## tetragonal Ga6NbZr (space group P4/mmm), neutral Nb-site vacancy, μ_Nb at the Nb-rich limit
r²SCAN results
energy of formation: 2.1 eV

## hexagonal WN2 (space group P6422), Nb incorporated on the W sublattice
the study of a defect (r2SCAN, against HSE06's band edges) results
E_form (mid-gap Fermi level, growth conditions favoring the defect): 1.57 eV

## orthorhombic In2Ba2O5 (space group Ima2)
r²SCAN results
E_form: -2.3 eV atom⁻¹

## orthorhombic Ho2PSe(010) (space group Pmmn)
the study of adsorption in HSE06 (starting from r2SCAN's structures) results
hydrogen adsorption energy calculated with the HSE06 hybrid functional: 0.13 eV